Simulation summary

| formula | space group | theory | result |
|---|---|---|---|
| ordered ScZrFeSi1.5Ge0.5 | Cm | r²SCAN | mean Ge–neighbor distance (3 nearest neighbors) 2.316 Å; mean Si–neighbor distance (3 nearest neighbors) 2.425 Å |
| Ca2LaYGa4Ge4 | C2/m | r²SCAN | mean Ge–neighbor distance (3 nearest neighbors) 2.506 Å |